Calculated properties

a-In–Ga–Zn–O with cation ratio In:Ga:Zn = 10:1:1, O atom (bonded to 3 In; 3.47 Å from the defect) at an O vacancy with one H 2.5 Å away (charge -1; as H on metal; the missing O was bonded to 2 In and 1 Ga; the metals nearest to the vacant site are In at 1.4 Å, Ga at 1.6 Å, In at 2.2 Å, In at 3.2 Å and In at 3.5 Å)
functional: r2SCAN
remark: such values missed their lab check; a learned potential made the glass; metals trap two of the electrons, and in HSE06 such forms are almost never as stable as charge +1
nuclear quadrupole coupling constant C_Q of ¹⁷O: 4.59 MHz
electric-field-gradient (EFG) asymmetry η: 0.80

Mg_2 supported on β-Si₃N₄ (101̄0) with 4.5 NH₂ per nm² and 4.5 NH per nm², lowest-energy flat-lying configuration
functional: r2SCAN+rVV10
closest Mg···Mg contact within the cluster: 3.31 Å
min. distance to a surface nitrogen atom: 2.22 Å
net Bader charge of the cluster: 0.25 e
Hirshfeld-partitioned net spin moment on the supported cluster: 0.0 μ_B
binding energy of the cluster to the surface, relative to the free cluster in the same frozen geometry (positive if bound): 0.74 eV